First-principles data

crystal  observed  theory  atomization energy per atom [eV atom⁻¹]
zinc-blende cadmium selenide  CdSe (P63mc): cohesive energy 484 kJ/mol, or 2.51 eV per atom (heats of formation)  r2SCAN  2.56